Calculated properties

wurtzite GaN, O_N–Vac_Ga, net spin 1 μB at charge +1 and 2 μB at charge 0
functional: r2SCAN
remark: the spin is unsure; may be a broken-symmetry spin state; this method missed its lab check
charge-state transition level (+1/0) referenced to the VBM: 0.24 eV
charge-state transition level (+1/0) under the CBM: 2.13 eV

initially bare W(110), after adsorbing 14.2 S per nm², 0.85 nm² cell
functional: r2SCAN+rVV10
remark: a rebuilt layer, which a real surface needn't reach; this method missed its lab check on level shifts
work function: 6.47 eV
work function change relative to the unmodified surface: 1.54 eV

MoS2 in P63/mmc, No. 194, 2H polytype, in tension along [10-10], other stresses relaxed
functional: r2SCAN+rVV10
strain perpendicular to both the pulling direction and [-12-10] at 1% axial extension: -0.1 %
strain perpendicular to both the pulling direction and [-12-10] at 2.5% axial extension: -0.4 %
strain perpendicular to both the pulling direction and [-12-10] at 5% axial extension: -0.9 %
strain perpendicular to both the pulling direction and [-12-10] at 7.5% axial extension: -1.4 %
strain perpendicular to both the pulling direction and [-12-10] at 10% axial extension: -1.8 %
strain perpendicular to both the pulling direction and [-12-10] at 12.5% axial extension: -2.1 %

Ga-Zn-O in the amorphous phase (Ga:Zn at. ratio 1:5), Zn atom (with a share of the trapped electrons; neighbours O at 1.96 and 2.00 Å; H at 2.09 Å; nearest metal Zn at 2.46 Å; 1.55 Å from the defect) at an O vacancy holding one H (charge -1; as H on metal; the missing O was bonded to 4 Zn; nearest metals Zn at 1.6 Å, Zn at 1.8 Å, Zn at 2.1 Å, Zn at 2.3 Å and Zn at 3.1 Å)
functional: r2SCAN
remark: such values missed their lab check; a learned potential made the glass; it may ionize in a larger cell; metals trap two of the electrons, and in HSE06 such forms are almost never as stable as charge +1
C_Q (e²qQ/h) of ⁶⁷Zn: 27.1 MHz
quadrupolar asymmetry: 0.49

Ti in P63/mmc, No. 194, nickel impurity atoms dissolved
functional: optB86b-vdW on r2SCAN geometries
remark: the same calculation in r2SCAN missed its lab check on differences between solutes; this route is in doubt
equilibrium activation energy for diffusion by the vacancy mechanism, relative to its most stable site: 2.86 eV

one Re atom on suspended single-layer 1T-PtS2 with a closest-spaced pair of V_S, one per face
functional: r2SCAN+rVV10
remark: not checked against measurements; may not be converged; the empty opening is metastable; a trap on the path costs more to leave
activation energy for penetration of the sheet from the site where it lands: 0.79 eV

wurtzite Ga0.67Sc0.33N(0001) sandwiched between short-circuited B-terminated ZrB2(0001) electrodes, 8 cation planes thick, ordered alloy with zigzag chains of the rarer cation, AlB2-type ZrB2 strained to fit the film, abrupt single-domain model, at the interface that the polarization points away from
functional: r2SCAN+rVV10
remark: not checked against measurements
interlayer spacing between the last cation layer of the film and the first electrode layer: 2.31 Å
electrode rumpling (first atomic layer): 0.48 Å
σ_Bader (electrode half next to the interface): 5.36 e/nm²
average net Bader charge of the outermost N in the film: -1.82 e
z(outermost N) − z(outermost cations) in the film (z pointing outward): 0.55 Å

HCl* → Cl* + H* elementary step on the (110) facet of Mo3Si (Si termination, 11.8 N/nm² precoverage), 1.35 nm² cell
functional: harmonic transition-state theory on r2SCAN+rVV10//rev-vdW-DF2
remark: the same calculation in rev-vdW-DF2 missed its lab check on clean surfaces' barriers; the surface itself rearranges; the layer rearranges into a higher form than its reference, and a lower one may exist; the layer has a lower arrangement that the search missed; counts from the reactant's rearranged layer; the top may be too high, as its layer is in a higher form than the reactant's; may include a further rebuilding of the surface; the barrier may be far too high, as the top wasn't joined to the reactant; no saddle, as the path falls straight to the products
log10 of the backward rate constant in site⁻¹ s⁻¹ at 300 °C and unit coverages: -16.4

In-Ga-O in the amorphous phase (In:Ga at. ratio 1:2), Ga atom (bonded to 5 O; 3.11 Å from the defect) at interstitial H (charge -1; as H on metal; nearest metals Ga at 1.5 Å, Ga at 1.9 Å, Ga at 2.8 Å, In at 3.0 Å and Ga at 3.1 Å)
functional: LAK on r2SCAN geometries
remark: such values missed their lab check; a learned potential made the glass; usually not the lowest form at this charge
⁷¹Ga quadrupole coupling C_Q (eQV_zz/h): -18.5 MHz

amorphous In-Ga-Zn oxide (In:Ga:Zn = 10:1:1), In atom (neighbours O at 2.02, 2.10, 2.11, 2.12 and 2.33 Å; nearest metal In at 3.09 Å; 4.46 Å from the defect) at an O vacancy (charge +1; the missing O was bonded to 3 In; nearest metals In at 2.2 Å, In at 2.3 Å, In at 2.8 Å, Zn at 3.6 Å and In at 3.7 Å)
functional: r2SCAN
remark: a learned potential made the glass; it may ionize in a larger cell; this form is never the stable one in HSE06
local s spin magnetization inside the PAW sphere: 0.003 electrons
p-projected spin density integrated over the atomic PAW sphere: 0.002 electrons
local d spin magnetization in the PAW sphere: 0.001 electrons

monoclinic HfO2 in P21/c, Ba on Hf's site, charge -1, spin 1/2, about C1 symmetry, nucleus: Hf with 7 O at 1.98 to 2.33 Å, 2.28 Å from the atom with the most spin
functional: HSE06
remark: this charge is never the stable one; the isotropic part lacks core polarization
isotropic hyperfine coupling constant of ¹⁷⁷Hf: -20.1 MHz
¹⁷⁷Hf dipolar HFC A_dip (A∥ = A_iso + 2A_dip): -0.63 MHz

anatase TiO2 with 2 Y for Ti and 1 Mo for Ti in 16 formula units, lowest arrangement found, stress-free, space group P1
functional: r2SCAN+rVV10
remark: not checked against measurements
average Ti bond length: 1.938 Å
effective coordination number (ECoN) of Ti: 5.6
average Mo bond length: 1.871 Å
effective coordination number (ECoN) of Mo: 5.3
average Y bond length: 2.208 Å
effective coordination number (ECoN) of Y: 5.8

α-cristobalite SiO2(101) with a single-silanol surface concentration of 4.9 × 10¹⁴ cm⁻², reaction O-AlMe2* + MeOH → O-AlMe(OMe)* + CH4 (co-reactant's ligand exchange; following O-H* + AlMe3 → O-AlMe2* + CH4; the grafted Al is bonded to one O and one OH of the surface), 1.63 nm² cell
functional: transition-state theory on rev-vdW-DF2//r2SCAN+rVV10
remark: r2SCAN+rVV10 missed its lab check on barriers
lg(k/s⁻¹) for passage over the barrier from the adsorbed state at 100 °C: 3.3
lg(k/s⁻¹) for passage over the barrier from the adsorbed state at 200 °C: 5.2
lg(k/s⁻¹) for passage over the barrier from the adsorbed state at 300 °C: 6.4
lg(k/s⁻¹) for passage over the barrier from the adsorbed state at 400 °C: 7.2

amorphous Si3N4 with 4.3 F and 4.3 NH per nm², band of the antisymmetric Si-N stretch of NH bonded to two Si (one mode per cell), 1.2 nm² cell
functional: PBEsol
remark: not checked against measurements; one small patch, and a learned potential made the glass; rough, from few k-points
sum of the two in-plane components of the infrared intensity per cell: 290 km/mol

amorphous In-Ga-Zn-O (In:Ga:Zn = 5:1:3), In atom (bonded to 5 O; 3.62 Å from the defect) at an O vacancy holding one H (charge +1; as H on metal; the missing O was bonded to 2 In and 2 Zn; nearest metals Zn at 1.9 Å, Zn at 2.0 Å, In at 2.2 Å, In at 2.4 Å and Ga at 3.3 Å)
functional: LAK on r2SCAN geometries
remark: such values missed their lab check, which had only other elements; a learned potential made the glass
indium-115 quadrupolar coupling C_Q: 243 MHz

diamond cubic Si in Fd-3m, C on Si's site next to interstitial Cr, net spin 5 μB at charge +1 and 4 μB at charge 0, in a metastable form at charge +1
functional: r2SCAN
remark: the pair isn't bound at some charges; the carrier changes its orbital on the way; such barriers missed their lab check, and real ones can be far lower
classical hole trapping barrier from configuration-coordinate potential energy curves, defect charge 0 before capture: 0.07 eV

Sn-substituted GaN (P63mc, N-site dopant fraction 6.25%, dopant concentration 2.7×10²¹ cm⁻³), periodic array of neutral dopants, at the undoped r2SCAN lattice, no spin-orbit coupling
functional: HSE06 on r2SCAN geometries
remark: not checked against measurements
calculated centre of gravity of the lowest majority-spin impurity band in the gap above the valence-band edge: 1.01 eV
calculated lower band edge of the lowest impurity band in the majority-spin channel inside the gap, above the valence-band top: 0.72 eV
calculated top of the lowest majority-spin impurity band in the gap above the valence band edge: 1.34 eV
degree of filling of the lowest majority-spin impurity band in the forbidden gap: 100 %
Sn contribution to the lowest impurity band within the band gap, majority-spin channel: 37 %
projection onto Sn's neighbours of the lowest-lying spin-majority in-gap impurity band: 32 %

amorphous In-Ga-Zn-O (In:Ga:Zn = 1:1:4), O atom (bonded to 1 Ga and 3 Zn at 1.84 to 2.48 Å), defect-free, quenched sample 6
functional: HSE06 on r2SCAN geometries
remark: such values missed their lab check; a learned potential made the glass; the sign means little, as η is near 1
¹⁷O quadrupolar coupling constant C_Q: 3.48 MHz

otherwise hydrogen-covered 4H-SiC(000-1), reaction H2O(g) → OH* + H* (dissociative adsorption) at two neighbouring top atoms (bare C and bare C), 0.98 nm² cell
functional: r2SCAN+rVV10
transition-state Bader charge of the reacting O atom: -0.74 e
transition-state Bader charge of the reacting H atom: 0.11 e

amorphous In-Ga-Zn-O (In:Ga:Zn = 2:1:1), Zn atom (neighbours O at 1.98, 2.02, 2.06 and 2.19 Å; H at 1.85 Å; nearest metal Ga at 2.87 Å; 1.75 Å from the defect) at an O vacancy holding two H (charge 0; as two H on metals; the missing O was bonded to 1 In, 2 Ga and 1 Zn; nearest metals Ga at 1.7 Å, Zn at 1.8 Å, In at 2.2 Å, Ga at 3.1 Å and In at 3.7 Å)
functional: r2SCAN
remark: such values missed their lab check; a learned potential made the glass
C_Q (e²qQ/h) of ⁶⁷Zn: 20.3 MHz
quadrupolar asymmetry: 0.66

Ru(0001) with one hcp-bound O atom per four top-layer Ru atoms (2×2 periodicity), C atom (in C2H5; bonded to 3 H and C) of reacted ZnEt2 (split into C2H5Zn (on Ru) and C2H5 (on Ru)), coverage 0.57 per nm²
functional: r2SCAN on r2SCAN+rVV10 geometries
remark: other products may be lower
Bader charge on C in the ground state: 0.00 e
C Bader charge (core-hole state, incl. hole charge): -1.10 e
core-hole-induced increase in the adsorbate's Bader electron count (overestimates CT): 0.52

baddeleyite (ZrO2), point defect Cd_Zr, net spin 0 μB at charge 0 and 1 μB at charge -1
functional: HSE06
remark: a lower electronic state was found; one charge is never the lowest (negative U); one vibration describes it poorly; from an extrapolated curve; such values missed their lab check
SHR in charge state -1, from the geometry of charge state 0: 130

beta-Ga2O3 in C2/m, No. 12, point defect Pb_Ga, charge 0, spin 1/2, on the Ga site with 6 O at a mean 2.00 Å, about Cs symmetry, nucleus: O with 3 Ga at 1.86 to 2.07 Å and 1 Pb at 2.34 Å, 2.34 Å from the atom with the most spin, mean of 2 alike
functional: r2SCAN on HSE06 geometries
remark: this charge is never the stable one
¹⁷O quadrupolar coupling constant CQ: -2.53 MHz
local spin population from Voronoi analysis: 0.070 electrons

shorted PbZr0.5Ti0.5O3-based FeCAP (P4mm phase, (001) orientation) with V(001) electrodes, 16 cation planes thick, ending in (Zr,Ti)O2 below and PbO above, ordered alloy, bcc V strained to fit the film, single domain, at the top electrode
functional: spin-polarized r2SCAN+rVV10 on geometries relaxed without spin
remark: the same calculation in r2SCAN+rVV10 missed its lab check; the electrode is strained by up to 5.3%; a band edge is near the Fermi level in r2SCAN+rVV10, so carriers may spill into the film; an interface reacted; carriers spilled into the film in r2SCAN+rVV10, so barriers and fields reflect a pinned band edge, not the interface; includes any change in the interface's bonding
ΔφBn on switching P from pointing toward the electrode to pointing away from it: 0.61 eV

gaseous AuMe2, name: dimethylgold
functional: G0W0@ωB97X-D3(BJ)//ωB97X-D3(BJ)
remark: not checked against measurements
vertical ionization energy from occupied level 7 (counted from the HOMO, degenerate levels as one): 12.2 eV
vertical ionization energy from occupied level 8 (counted from the HOMO, degenerate levels as one): 13.2 eV
vertical ionization energy from occupied level 9 (counted from the HOMO, degenerate levels as one): 14.3 eV
vertical ionization energy from occupied level 10 (counted from the HOMO, degenerate levels as one): 14.6 eV
vertical ionization energy from occupied level 11 (counted from the HOMO, degenerate levels as one): 21.9 eV
vertical ionization energy from occupied level 12 (counted from the HOMO, degenerate levels as one): 22.4 eV

GaAs in F-43m, P on As's site at the As core of the Lomer edge dislocation, Burgers vector 1/2⟨110⟩, line along ⟨110⟩, glide plane (001), core structure: 5/7 ring, one defect per 16.0 Å of line
functional: r2SCAN
remark: the crystal between the cell's cores is strongly sheared
nearest-neighbor distance of P in bulk, q = 0: 2.39 Å
Löwdin atomic charge on P in the bulk (q = 0): -0.07 e
ΔV_rel (bulk, q = 0): -5.4 Å^3

aqueous H2O2/F⁻ oxidation of the edge SiHF-Si bond on an H-terminated Si10 cage representing Si(100), 3 further explicit waters, etchant at 1 mol/L, its parts already together, multistep oxidation
functional: PBE0-D3(BJ)/SMD//B3LYP-D4
remark: this method missed its lab check; no saddle was found, so a constrained structure stands in for it
G(TS1) − G(separated reactants) for Si–O formation at 25 °C: 38.7 kJ/mol

H2* → 2 H* on Si-terminated tetragonal WSi2(112) with 8.0 Cl atoms per nm² preadsorbed, 1.24 nm² cell
functional: optB88-vdW//rev-vdW-DF2
remark: the same calculation in rev-vdW-DF2 missed its lab check on clean surfaces' barriers; the layer has a lower arrangement that the search missed; the surface itself rearranges; may include a further rebuilding of the surface; the saddle is mainly another motion than the bond's breaking
apparent activation energy relative to the gas-phase reactant: 0.68 eV

gaseous Sn(dmae)2, name: bis(2-dimethylaminoethoxo)tin
functional: B2GP-PLYP-D3(BJ)//ωB97X-D3(BJ)
remark: not checked against measurements
vertical ionisation energy (VIE): 7.23 eV
IP_ad: 6.81 eV

hexagonal ZnO (P63mc) in which B substitutes for 1.39% of the Zn (dopant concentration 5.9×10²⁰ cm⁻³), periodic array of neutral dopants, at the undoped r2SCAN lattice, no spin-orbit coupling
functional: r2SCAN
remark: not checked against measurements
electron–dopant scattering potential (rms matrix element × cell volume) for states 0.40 Å⁻¹ apart and 0.54 eV from the band edge: 61 eV Å³

(2×1)-reconstructed Ge(100) surface with each dimer atom capped by a single F, etch step (*Ge)GeF3 + HCl(g) → *GeH + GeClF3(g) (HCl breaking the last Ge-Ge back bond; once the site has reacted with 2 F2), 1.28 nm² cell
functional: RPBE//r2SCAN+rVV10
remark: r2SCAN+rVV10 missed its lab check on barriers; other bonds change too
reaction barrier measured from the adsorbed initial state: 1.53 eV
transition-state energy minus the sum of the isolated reactant energies: 1.76 eV

amorphous InGaZnO4 with 6.9 OH per nm², C atom (in C8H20N2OTa; bonded to 3 H and C; one of 5 alike) of the adsorbed product of the step O-Ta(NtBu)(NEt2)2* + H2O → O-Ta(NtBu)(NEt2)(OH)* + HNEt2 (earlier: Ta(NtBu)(NEt2)3 binds at O-H and loses NEt2 as HNEt2), coverage 0.86 per nm²
functional: r2SCAN ΔSCF on r2SCAN+rVV10 geometries
remark: its lab check passed, but had no case like this; one small patch, and a learned potential made the glass; the surface is metastable, as it has a lower form; the product may have lower forms
EB(C 1s) (adsorbate-free surface E_vac = 0, calibrated to one experimental line): 289.04 eV